Simulation summary

| compound | symmetry | system | functional | remark | result |
|---|---|---|---|---|---|
| PbxSc1−xS (x = 0.233) | Cm, No. 8 | substitutionally disordered alloy | r2SCAN+rVV10 | The cell didn't keep the structure that is given, since its atoms moved up to 2.8 Å from their sites, the atoms of one kind of site moved 0.88 Å together and it was strained by 17%, so its values are those of a distorted form | mean Pb–S bond distance in the given structure 3.82 Å; mean Sc–S bond distance in the given structure 3.01 Å |
| (BixFe1−x)2S3 (x = 0.625) | Pnma, No. 62 | substitutionally disordered alloy | r2SCAN+rVV10 | The cell didn't keep the structure that is given, since its atoms moved up to 1.2 Å from their sites and it was strained by 20%, so its values are those of a distorted form | mean Bi–S bond distance in the given structure 2.79 Å; mean Fe–S bond distance in the given structure 2.39 Å |
| Zn2V0.5P1.5O7 | C2/m, No. 12 | substitutionally disordered alloy | DFT (r2SCAN) | The cell didn't keep the structure that is given, since its atoms lie 0.31 Å (rms) from their sites, so its values are those of a distorted form | mean V–O bond distance in the given structure 1.71 Å; mean P–O bond distance in the given structure 1.54 Å |
| Si1.889Te1.111N4 | P63/m, No. 176 | substitutionally disordered alloy | DFT (r2SCAN) | The cell didn't keep the structure that is given, since its atoms moved up to 1.8 Å from their sites, so its values are those of a distorted form | mean Si–N bond distance in the given structure 1.76 Å; mean Te–N bond distance in the given structure 2.25 Å |